DFT results

Within HISS, H_i in amorphous InGaZnO₄ with a low mass density of 5.53 g/cm³ (site average) (remark: a learned potential made the glass; not checked against measurements) is found to have a transition level below conduction band (+1/-1, counting only the hydride at -1) of -0.36 eV.